Computed values

| formula | symmetry | functional | remark | E$_{form}$ [eV per atom] |
|---|---|---|---|---|
| CoNi$_7$ | P-6m2 | HSE06 | doubtful: it includes the strain energy of another functional's geometry | 0.02 |